Relaxed structures from a DFT study of the reaction SiH3N(CH3)2* → SiH2N(CH3)2* + H* on Co/Si-terminated CoSi(100) precovered with 3.4 N(CH3)2 per nm²

They can include metastable forms and reference structures, such as a clean host or a free molecule. Learned potentials proposed many of the starting structures, and made any amorphous part.

A slab (C8Co48H24N4Si48), relaxed in rev-vdW-DF2 with the first 48 atoms held:
132
Lattice="12.4992 0 0 -3.1248 9.3744 0 0 0 25" pbc="T T F"
Co 0 2.219 6
Co 6.25 2.219 6
Co 3.125 5.344 6
Co 9.374 5.344 6
Co 0 8.469 6
Co 6.25 8.469 6
Si 0.983 0 6.055
Si 7.232 0 6.055
Si 4.107 3.125 6.055
Si 10.357 3.125 6.055
Si 0.983 6.25 6.055
Si 7.232 6.25 6.055
Si 4.687 0.58 6.874
Si 10.937 0.58 6.874
Co 2.468 1.562 6.929
Co 8.718 1.562 6.929
Si 1.562 3.704 6.874
Si 7.812 3.704 6.874
Co -0.657 4.687 6.929
Co 5.593 4.687 6.929
Si -1.562 6.829 6.874
Si 4.687 6.829 6.874
Co 2.468 7.812 6.929
Co 8.718 7.812 6.929
Co 4.687 2.468 8.21
Co 10.937 2.468 8.21
Co 1.562 5.593 8.21
Co 7.812 5.593 8.21
Co -1.562 8.718 8.21
Co 4.687 8.718 8.21
Si 0.58 1.562 8.264
Si 6.829 1.562 8.264
Si 3.704 4.687 8.264
Si 9.954 4.687 8.264
Si 0.58 7.812 8.264
Si 6.829 7.812 8.264
Co 5.344 0 9.139
Co 11.594 0 9.139
Si 3.125 0.983 9.084
Si 9.374 0.983 9.084
Co 2.219 3.125 9.139
Co 8.469 3.125 9.139
Si 0 4.107 9.084
Si 6.25 4.107 9.084
Co -0.906 6.25 9.139
Co 5.344 6.25 9.139
Si 3.125 7.232 9.084
Si 9.374 7.232 9.084
Co 0.01 2.222 10.434
Co 6.266 2.22 10.416
Co 3.142 5.344 10.411
Co 9.38 5.336 10.421
Co 0.012 8.466 10.422
Co 6.264 8.474 10.418
Si 0.98 0.001 10.485
Si 4.115 3.119 10.487
Si 10.36 3.115 10.493
Si 0.98 6.246 10.497
Si 7.232 6.24 10.474
Si 4.117 9.36 10.498
Si 4.692 0.569 11.299
Si 10.933 0.565 11.346
Co 2.494 1.53 11.304
Co 8.733 1.542 11.32
Si 1.568 3.687 11.297
Si 7.81 3.667 11.347
Co 5.601 4.676 11.31
Si -1.56 6.814 11.3
Si 4.691 6.819 11.335
Co 2.485 7.782 11.308
Co 8.723 7.792 11.305
Co -0.637 4.661 11.353
Co 4.767 2.501 12.617
Co 10.958 2.488 12.618
Co 1.613 5.603 12.598
Co 7.809 5.582 12.592
Co -1.533 8.729 12.592
Co 4.75 8.735 12.632
Si 9.921 4.643 12.748
Si 3.732 4.667 12.748
Si 0.599 1.543 12.833
Si 6.872 1.524 12.762
Si 0.59 7.792 12.835
Si 6.842 7.764 12.771
Co 2.221 3.071 13.395
Co 2.204 9.32 13.398
Si 3.226 0.948 13.461
Co 8.463 3 13.547
Co -0.971 6.224 13.472
Co 5.326 6.178 13.513
Si 9.437 7.166 13.469
Co 8.507 9.251 13.473
Si 0.109 4.046 13.584
Si 6.295 4.076 13.615
Si 3.182 7.169 13.564
Si 9.492 0.921 13.695
N 10.632 0.318 15.132
N 7.187 3.453 15.143
N -0.525 5.021 15.066
N 4.036 6.598 15.142
H 6.224 1.561 15.3
H 11.463 2.241 15.328
H 10.118 4.048 15.341
H 3.293 4.602 15.308
H 1.341 5.965 15.318
H 6.739 7.739 15.447
H 8.023 5.366 15.504
H 4.556 8.612 15.561
C 11.273 1.358 15.945
C 6.661 2.338 15.945
C 10.848 4.637 15.916
C 3.727 5.397 15.935
C 0.477 5.671 15.921
C 7.254 8.537 15.999
C 7.618 4.515 16.067
C 4.226 7.709 16.092
H -0.261 0.99 16.337
H 10.354 5.545 16.301
H 4.654 5.01 16.389
H 0.043 6.577 16.379
H 8.217 8.137 16.365
H 7.477 1.889 16.538
H 5.873 2.694 16.637
H 3.268 7.927 16.603
H 6.763 4.866 16.676
H 0.798 4.983 16.728
H 3.022 5.635 16.749
H 10.623 1.635 16.798
H -1.303 4.035 16.777
H 8.385 4.126 16.756
H 4.967 7.434 16.858
H 6.648 8.838 16.872
